Ba2CaMnO6 (Fm-3m)
functional: CHGNet 0.3.0 (machine-learned potential)
B0: 96 GPa

RhInF6 (R-3, #148)
functional: PET-MAD-S 1.6 (machine-learned potential)
B0: 45 GPa